First-principles data

When an O atom (bonded to 3 In and 1 Zn; 2.65 Å from the defect) at interstitial H (charge -1; as H on metal; nearest metals In at 2.0 Å, In at 2.0 Å, Zn at 2.4 Å, Zn at 2.9 Å and In at 3.1 Å) in amorphous InGaZnO4 of low density (5.53 g/cm³) is calculated with HSE06 on r2SCAN geometries (remark: such values missed their lab check; a learned potential made the glass; usually not the lowest form at this charge), the oxygen-17 quadrupolar coupling C_Q is 2.05 MHz.